Computed values

| formula | symmetry | functional | remark | E_mix (ref. Al₂O₃ and Ga₂O₃, both R3̄c) [meV per atom] |
|---|---|---|---|---|
| AlGa₃O₆ | R3 | PBEsol+D3(BJ) | doubtful: it includes the strain energy of another functional's geometry | 4.973 |